With r²SCAN+SOC, we obtain for the (010) surface of Ba$_2$InPbP (#11) (4.7 Å thick) an electron affinity of 1.89 eV. Calculations on the (010) surface of PbHfO$_3$ (#11) (5.1 Å thick) with LAK yield an electron affinity of 2.21 eV. With r²SCAN, we obtain for the (010) surface of Cd$_3$ZnS$_3$Se (#8) (6.1 Å thick) an electron affinity of 3.79 eV. With GAM, we obtain for the (101) surface of Rb2ZrCl4Br2 (I4/m) (11.9 Å film) an electron affinity of 3.36 eV. Calculations on the (110) surface of AlN (#136) (5.6 Å thick) with LDA yield an electron affinity of 4.42 eV. Measurements on AlN (wurtzite, P63mc) find an electron affinity of 1.9 eV (298 K). With MS2, we obtain for a two-dimensional (2D) nanosheet of Ga$_2$TeSe (#156) (2-layer) (remark: doubtful: the run may have ended in a false, metastable or unconverged electronic or spin state) an electron affinity of 3.73 eV. Calculations on the (100) surface of GaAlNAs (#31) (13.9 Å thick) with GGA-PBEsol yield an electron affinity of 4.24 eV. Calculations on the (11$\bar{2}$0) surface of Hg$_2$Zn$_3$Se$_3$Te$_2$ (#160) (4.2 Å thick) with AM05 yield an electron affinity of 3.26 eV. With HISS, we obtain for the (110) surface of KNaPdSe2 (Cmc21) (10.7 Å film) an electron affinity of 3.60 eV. With WC, we obtain for the (001) surface of LaBrI$_2$ (#11) (15.0 Å thick) an electron affinity of 3.88 eV. With r²SCAN, we obtain for the (001) surface of Cd$_2$CuP$_2$O$_8$ (#2) (19.5 Å thick) an electron affinity of 4.91 eV. With rVV10, we obtain for a two-dimensional (2D) nanosheet of Mg$_2$Ga$_2$S$_2$Se$_3$ (#164) (number of layers: 1) an electron affinity of 4.39 eV. Calculations on the (110) surface of Sr$_2$MgBi$_2$ (#36) (14.1 Å thick) with r²SCAN yield an electron affinity of 2.34 eV. With HISS, we obtain for the (010) surface of Ga2AlB2As5 (Cm) (5.6 Å film) an electron affinity of 4.82 eV. With GGA-PBEsol, we obtain for an isolated sheet of Li2PdI6 an electron affinity of 5.28 eV. With BEEF-vdW, we obtain for the (10$\bar{1}$0) surface of ZnSnF$_6$ (#148) (7.6 Å thick) an electron affinity of 6.63 eV.